Simulation summary

r²SCAN gives uranium titanium sulfide (U2TiS5) [Pnma] a volume per atom of 19.8 Å³ per atom. r²SCAN predicts that intermetallic Y2Cu3In [Fmmm] has a volume per atom of 20.2 Å³ per atom. r²SCAN+U+rVV10 gives nickel tin chloride (NiSnCl6) [P-31c] a volume per atom of 23.9 Å³ per atom. r²SCAN+rVV10 gives rubidium plutonium bromide (RbPuBr5) [C2/c] a volume per atom of 35.2 Å³ per atom. r²SCAN predicts that barium gold neptunium oxide (BaAuNpO6) [C2] has a volume per atom of 17.4 Å³ per atom. r²SCAN predicts that Zr3Ti3SiAs2 [P-62m] has a volume per atom of 17.6 Å³ per atom. r²SCAN+rVV10 predicts that lithium plutonium bromide (Li2Pu2Br7) [P-1] has a volume per atom of 44.4 Å³ per atom. r²SCAN+rVV10 gives Rb2ZnI4 [P21/m] a volume per atom of 42.1 Å³ per atom.